DFT (r2SCAN) run on InRhNbNa (F-43m, no. 216) (remark: doubtful) finished: directional harmonic mean hole mass ⟨1/m_h*⟩⁻¹ = 0.359 m0